formula & symmetry & functional & result \\
\hline
rhombohedral KGdSeS & #160 & r2SCAN+rVV10 & electron mass (in the ab plane) 0.67 m_e; electron mass (along c) 0.79 m_e \\
CsPrSiO4 & P21/m & DFT-r2SCAN & electron mass (along b) 0.53 m_e; electron mass (at 17° from c) 0.63 m_e; electron mass (at 17° from the normal to the bc plane) 0.79 m_e \\
trigonal FrCu$_3$S$_2$ & #164 & r2SCAN+rVV10 & electron mass (in the ab plane) 0.39 m_e; electron mass (along c) 0.64 m_e \\
Rb2KVI6 & R-3 & r2SCAN+U+rVV10 & electron mass (in the ab plane) 9.5 m_e; electron mass (along c) 45 m_e \\